Q: What does rev-vdW-DF2 give for the band of the rock of CH3 bonded to O (2 modes per cell) at the reacting site after the step O-H* + Hf(MeCp)2Me(OMe) → O-Hf(MeCp)Me(OMe)* + MeCpH on (101)-oriented alpha-cristobalite SiO2 with 4.9 Q3 Si-OH surface sites per nm² (1.6 nm² cell) (remark: such values missed their lab check in r2SCAN+rVV10; the product may have lower forms)?
A: The harmonic freq. (intensity-weighted avg.) is 1146 cm^-1.